First-principles data

Eu4 O1 Sb2 [I4/mmm], +2.4% (001) biaxial strain | DFT-PBEsol | atomic volume 28 Å3/atom
Ba1 Ca2 Sn4 [Immm] | DFT-HSE06 | atomic volume 33 Å3/atom
KCNS [Pbcm], +3% uniaxial strain along [100], other dimensions held | PET-OMAD-S (machine-learned potential) | strain energy 1.565 meV per atom | uniaxial stress (+ tensile, − compressive) 0.779 GPa
B2 O6 Tl1 Y1 [R-3] | mBEEF | heat of formation -2.6 eV/atom
Ag2 Al1 Zn5 [I4/mmm], starting from the I4mm structure | DFT-r2SCAN | crystal density 7.822 g/cm³ | average nearest-neighbor distance ⟨dNN⟩ 2.773 Å | a 5.546 Å | lattice parameter c 7.864 Å | smallest separation between any silver atom and another atom 2.773 Å
Au4 Rh1 [Immm] | DFT-PBEsol (remark: without LO-TO splitting) | highest Γ-point phonon frequency 175 cm-1
Ga1 Ir4 Mn3 [Pmmm] | DFT-HSE06 | computed band gap Eg 0.0 eV
YRhC [P42/mmc] | DFT-PBEsol | bulk modulus 150 GPa